DFT results

crystal & symmetry & experiment & method & formation energy from the elements [eV/atom] \\
\hline
Li2TaNbO6 & Fm-3m & - & GGA-PBE & -2.5 \\
Ta2MoVC4 & C2/m & - & r²SCAN & -0.5 \\
Cs3RbV2F12 & P-4m2 & - & PBE+U & -3.2 \\
C40 VSi2 & P6422 & formation enthalpy = -0.422 eV/atom (298 K, Knudsen effusion mass spectrometry) & GGA-PBEsol & -0.6 \\